With r²SCAN+SOC, we obtain for monoclinic Mg(NH3)(H5BN)2 (space group P21/c) a valence-band spin-splitting energy of 0.00 meV, a spin-splitting parameter α of the valence band of 0.00 eV Å, a conduction-electron spin splitting of 0.00 meV and a conduction-band spin-splitting constant α of 0.00 eV Å.

With r²SCAN+SOC, we obtain for triclinic C14H17N5OS2Zn (space group P-1) a valence-band spin-splitting energy of 0.00 meV, a spin-splitting parameter α of the valence band of 0.00 eV Å, a conduction-electron spin splitting of 0.00 meV and a conduction-band spin-splitting constant α of 0.00 eV Å.

With r²SCAN+SOC, we obtain for KAuI6 (space group P-1) a valence-band spin-splitting energy of 0.00 meV, a spin-splitting parameter α of the valence band of 0.00 eV Å, a conduction-electron spin splitting of 0.00 meV and a conduction-band spin-splitting constant α of 0.00 eV Å.

Calculations on monoclinic V2O5 (space group Cc) with r²SCAN+SOC yield a valence-band spin-splitting energy of 0.00 meV and a conduction-electron spin splitting of 0.00 meV.

Calculations on rhombohedral AgBiIn4S8 (space group R3m) with r²SCAN+SOC yield a valence-band spin-splitting energy of 16 meV, a conduction-electron spin splitting of 0.00 meV and a conduction-band spin-splitting constant α of 0.06 eV Å.

With r²SCAN+SOC, we obtain for monoclinic BaBiCuTe3 (space group P21/m) a valence-band spin-splitting energy of 0.00 meV, a spin-splitting parameter α of the valence band of 0.00 eV Å, a conduction-electron spin splitting of 0.00 meV and a conduction-band spin-splitting constant α of 0.00 eV Å.

Calculations on rhombohedral BaZn2(PO4)2 (space group R-3) with r²SCAN+SOC yield a valence-band spin-splitting energy of 0.00 meV, a spin-splitting parameter α of the valence band of 0.00 eV Å, a conduction-electron spin splitting of 0.00 meV and a conduction-band spin-splitting constant α of 0.00 eV Å.

With r²SCAN+SOC, we obtain for triclinic C32H26N2O2S4 (space group P-1) a valence-band spin-splitting energy of 0.00 meV, a spin-splitting parameter α of the valence band of 0.00 eV Å, a conduction-electron spin splitting of 0.00 meV and a conduction-band spin-splitting constant α of 0.00 eV Å.